Formula; Symmetry; System; Theory; Remark; Result
2-atom indium cluster on the bare (0001) face of β-Si3N4; -; lowest-energy isomer identified, without surface reaction; PBEsol; "the same calculation in r2SCAN+rVV10 missed its lab check; the surface is metastable, as it has a lower form"; "energy per atom to break the cluster up completely into isolated adatoms on the surface 0.43 eV; ΔE for detaching one adatom to infinite separation on the surface 0.85 eV; per-atom atomisation energy of the adsorbed cluster into gas-phase atoms, leaving the clean slab 3.39 eV"
antipolar orthorhombic (Pbca) Hf0.5Zr0.5O2 where Sr occupies 3.12% of the cation sites and the O sublattice has 1.56% compensating and 1.56% uncompensated vacancies; -; zero stress, one Zr16Hf15SrO62 special quasirandom structure (SQS); HSE06 on r²SCAN+rVV10 geometries; not checked against measurements; "ΔE_HOMO relative to the polar Pca2_1 phase, aligned at the anions 0.08 eV; conduction band minimum relative to that of the polar Pca21 phase (aligned at the anions) 0.04 eV"
In2O3 in the amorphous state; -; "O atom (neighbours In at 2.15 Å (which has 5 O), In at 2.16 Å (6 O), In at 2.16 Å (6 O), In at 2.33 Å (6 O); 2.38 Å from the defect) at interstitial H (charge -1; as H on metal; nearest metals In at 1.7 Å, In at 2.2 Å, In at 2.6 Å, In at 2.8 Å and In at 2.9 Å)"; LAK ΔSCF on r²SCAN geometries; "not checked against measurements; a learned potential made the glass; usually not the lowest form at this charge; without the cell's charged background, about 0.2 eV higher per unit of positive charge"; O 1s core-level shift (CLS) from the mean O binding energy in the pristine film -0.34 eV
VN (vanadium mononitride); P-6m2; vacancy-mediated Bi diffusion, N-substitutional, in a pair with V_N, rich limits at Δμ_i = 0 or zero vacancy formation energy, whichever is reached first, without other compounds; optB86b-vdW on r²SCAN geometries; "the same calculation in r2SCAN missed its lab check; a structure wasn't relaxed in its final electronic state; an upper bound; diffusion in real samples may be far faster"; "V-rich activation energy for diffusion via equilibrium vacancies 4.42 eV; N-rich activation energy for diffusion via equilibrium vacancies 7.16 eV"
amorphous In-Ga-Zn oxide (In:Ga:Zn = 2:1:2); -; "In atom (bonded to 4 O; 3.92 Å from the defect) at interstitial H (charge +1; as a hydroxyl; nearest metals Zn at 2.5 Å, In at 2.6 Å, In at 2.7 Å, Zn at 2.9 Å and In at 3.1 Å)"; HSE06 on r²SCAN geometries; "such values missed their lab check, which had only other elements; a learned potential made the glass"; C_Q(¹¹⁵In) -173 MHz
SiHBr3(a) → SiHBr2(a) + Br(a) on the W(110) facet; -; -; RPBE//rev-vdW-DF2; "it probably has a faster way to split; the reactant is unbound in this method, so this means little"; E_a from the adsorbed reactant 0.07 eV
the reaction Sc(Me-amd)Cp2* → Sc(Me-amd)(Cp)* + (Cp)* on Al/Sc-terminated Al3Sc(111); -; Me-amd: N,N'-dimethylacetamidinate; optB88-vdW//rev-vdW-DF2; this method puts whole depositions too far uphill; reaction energy with each species adsorbed separately -1.11 eV
BPSG (Si28B6P4O75 model, Si:B:P = 14:3:2); -; reaction P-O + CH3OH → P-OCH3 + H-O of one molecule with one P-O bond, at the transition state for a representative 1.57 Å P–O bond, attacked P coordinated by 4 O, leaving O by 1 P and 1 Si at 163° to the bond; r²SCAN+rVV10; "the glass is a bond-switching model; other bonds change too; the highest of 2 saddles; the H passes by way of another atom; a higher saddle may lie on the way"; "Bader charge on P at the site of attack 3.74 e; QTAIM charge of the leaving O atom -1.53 e; Bader charge q of the O from the incoming molecule -1.36 e; QTAIM charge of the transferred H atom 0.68 e"
AlI adsorbate on D0₂₃-type ZrAl3(110), Al termination; -; -; rev-vdW-DF2; -; "change in zero-point energy upon adsorption 0.04 eV; net adsorbate charge (Bader partitioning of the electron density) -0.23 e; adsorption-induced work function shift Δφ for a surface area of 1.47 nm² per adsorbate 0.24 eV; ω_max of the adsorbate (harmonic) 374 cm-1"
polar orthorhombic Hf0.5Zr0.5O2 (space group 29) with cation-site Sc at 12.5% and compensating O vacancies on 3.12% of the O sublattice; -; lattice-matched to the polar phase's (001) plane under -2% biaxial strain, own minimum-energy orientation, cation disorder from a single Hf14Zr14Sc4O62 SQS; LDA; "not checked against measurements; the polar phase is strongly distorted"; energy above the polar Pca2_1 film -25.0 meV per formula unit
H-adsorbed Au(100) (θ = 23.8 H/nm², initially adsorbate-free surface); -; surface area of 1.34 nm² per cell; r²SCAN+rVV10; a rebuilt layer, which a real surface needn't reach; "mean Bader charge before the modification, lifted surface Au bonded to 4 H of the added atoms -0.05 e; average Bader charge after modification on lifted surface Au bonded to 4 added H 0.19 e; Au–Au distance prior to modification, averaged over the intact back bonds of a lifted surface Au that ends up bound to 4 added H 2.900 Å; post-modification mean bond distance of intact back bonds to Au for lifted surface Au coordinated by 4 added H 2.934 Å"
gaseous GaCl2(NiPr2); -; name: dichloro(diisopropylamido)gallium; ωB97M-V//ωB97X-D3(BJ); -; "Ga 4s contribution to the orbital occupied by the extra electron at the optimized anion geometry 32 %; Ga 4p contribution to the orbital occupied by the extra electron at the optimized anion geometry 24 %; Cl 3p contribution to the orbital occupied by the extra electron at the optimized anion geometry 19 %; N 2p contribution to the orbital occupied by the extra electron at the optimized anion geometry 14 %; fraction of the relaxed anion's excess-electron orbital outside the occupied free-atom shells 6 %; excess-electron orbital RMS radius (optimised anion) 2.1 Å"
Ga vacancy near the amorphous HfO2/amorphous InGaZnO4 interface; -; depth in a-InGaZnO4 = 1.0 Å, relative to interface 1; r2SCAN; "one site in one model; one charge is only metastable; the glass itself may hold the carrier; the defect moves or rebonds away from this site; includes a wider rearrangement of the stack; the same calculation in HSE06 missed its lab check"; "(-1/-2) charge transition level above the VBM of amorphous InGaZnO4 2.18 eV; (-1/-3) charge transition level above the VBM of amorphous InGaZnO4 1.67 eV"
Al (aluminum); Fm-3m; vacancy-mediated K diffusion, on the Al sublattice, in a pair with one Al vacancy; RPBE on r²SCAN geometries; the same calculation in r2SCAN missed its lab check on differences between solutes; "activation energy for diffusion including vacancy formation, thermal equilibrium vacancies 0.62 eV; Q at fixed vacancy concentration 0.07 eV"
aqueous MoO2(OH)-OMoO2OH + F⁻ reaction (Mo–O cleavage, MoO3 cluster model); -; extra explicit waters: 6, etchant: 1 M, path: new group binds to the metal first; ωB97M-V/SMD//B3LYP-D4; "this method missed its lab check; includes the metal's uptake of water; the metal may hold too few waters; forms with a further bridge, which can be much lower, were left out"; "electronic energy of the reactant complex relative to the isolated reactants -112.1 kJ mol⁻¹; ΔE_elec of TS1 (Mo–F formation, H transfer) vs. separated reactants -88.1 kJ mol⁻¹; electronic energy change from separated reactants to the intermediate in which the metal has gained a ligand other than water and the bond is still intact -143.3 kJ mol⁻¹; electronic energy ΔE of the product complex referenced to the free reactants -115.1 kJ mol⁻¹"
OH-terminated a-SiO2, 4.1 OH/nm²; -; etch step (*O)2Si(OH)2 + HF(g) + NH3(g) → (*O)SiF(OH)2 + *OH + NH3(g) (HF breaking the Si-O back bond, with NH3 as the proton's relay), starting geometry around one Si atom: Si-O bonds of 1.60, 1.63, 1.64 and 1.64 Å, in a cell of 1.45 nm²; rev-vdW-DF2//r²SCAN+rVV10; "not checked against measurements; a better way to the gas may need less; one patch of a glass that a learned potential made; one site of one small amorphous model; the surface is metastable, as it has a lower form"; energy of the desorbed gaseous product relative to its adsorbed state 0.70 eV
hafnon (hafnium orthosilicate); -; pair made of a N atom occupying an O lattice site and a missing O atom, lowest-energy configuration for each charge state; r2SCAN; not checked against measurements; "relaxation volume ΔV_rel of the +1 charge state, Fermi energy at the valence band edge 2.3 Å3; relaxation volume in charge state +1 with the Fermi level at the conduction band minimum 6.3 Å3; formation energy shift per percent of tensile biaxial (001) strain, q = +1, at E_F = E_V -53 meV/%; strain sensitivity of the defect formation energy under [100] uniaxial tensile stress, signed minimum over orientations (q = +1, Fermi level at VBM) -82 meV/%; upper limit over orientations of the formation energy vs. tensile strain slope, uniaxial stress along [100], charge +1, Fermi energy at the valence band edge 32 meV/%"
ordered Hf0.5Zr0.5O2; Pc; pair made of an Al atom occupying a Zr lattice site and a W atom occupying a Hf lattice site, polar orthorhombic phase, Hf and Zr in alternate (001) planes, charge -2, spin 3/2, about C1 symmetry, nucleus: Zr with 7 O at 2.05 to 2.24 Å, 3.42 Å from the atom with the most spin; r²SCAN on HSE06 geometries; not checked against measurements; quadrupolar coupling constant of ⁹¹Zr 17.2 MHz
wurtzite aluminum nitride; -; pair made of a Si atom occupying an Al lattice site and an Y atom occupying an Al lattice site, q = -1; r2SCAN; such values missed their lab check, which had only other elements; initial-state chemical shift of the aluminum 2p binding energy for one atom 4.0 Å from the centre of the defect, referenced to the perfect lattice -0.62 eV
amorphous In-Zn-O with In:Zn = 1:5; -; "Zn atom (neighbours O at 1.97, 2.00 and 2.02 Å; nearest metal Zn at 2.72 Å; 1.91 Å from the defect) with the most spin in its sphere at an O vacancy with one H 2.1 Å away (charge 0; as H on metal; the missing O was bonded to 4 Zn; the metals nearest to the vacant site are Zn at 1.9 Å, Zn at 2.0 Å, Zn at 2.1 Å, Zn at 2.4 Å and Zn at 2.7 Å)"; r2SCAN; "a learned potential made the glass; it may ionize in a larger cell; this form is never the stable one in HSE06"; "s contribution to the local spin moment in the PAW sphere 0.065 electrons; p-orbital spin population in the atom's PAW sphere 0.047 electrons; d-projected spin population within the atomic PAW sphere -0.001 electrons"
ScAl; Pm-3m; freestanding NW (wire axis ∥ [100], D = 0.6 nm), 5 atoms/cell, cell formula Al3Sc2; RPBE on rescaled r²SCAN geometries; this method missed its lab check on elements' work functions; work function Φ 3.55 eV
amorphous Ga-Zn oxide (Ga:Zn = 1:5); -; "Zn atom (neighbours O at 1.90, 1.92, 1.92 and 2.03 Å; nearest metal Zn at 2.88 Å; 2.3 Å from the defect) at interstitial H (charge +1; as a hydroxyl; nearest metals Zn at 2.3 Å, Zn at 2.3 Å, Zn at 2.4 Å, Zn at 2.6 Å and Zn at 2.9 Å)"; r2SCAN; "such values missed their lab check; a learned potential made the glass"; "⁶⁷Zn quadrupolar coupling constant C_Q 22.5 MHz; asymmetry η_Q of the quadrupole coupling tensor 0.51"
Si(100)-p(2×2) (clean, buckled dimers); -; "C atom (bonded to H, 2 C and Co; one of 4 alike) of intact adsorbed CoCp(CO)2, at a coverage of 0.85/nm²"; r²SCAN ΔSCF on r²SCAN+rVV10 geometries; "not checked against measurements; partly dissociated, with a bond stretched by over 18%"; initial-state part of the C 1s shift (relative to C bonded to H, 2 C and Co in gaseous CoCp(CO)2) 0.86 eV
amorphous phase of In-Ga-Zn-O with 1:3:6 cation stoichiometry; -; "In atom (with a share of the trapped electrons; neighbours O at 2.15, 2.25, 2.27 and 2.55 Å; nearest metal Zn at 2.73 Å; 1.64 Å from the defect) at an O vacancy with one H 3.6 Å away (charge -1; as H on metal; the missing O was bonded to 4 Zn; the metals nearest to the vacant site are Zn at 1.6 Å, In at 1.6 Å, Zn at 1.9 Å, Zn at 3.3 Å and Zn at 3.5 Å)"; r2SCAN; "a learned potential made the glass; metals trap two of the electrons, and in HSE06 such forms are almost never as stable as charge +1"; number of s electrons gained within the atom's sphere on introducing the defect 0.20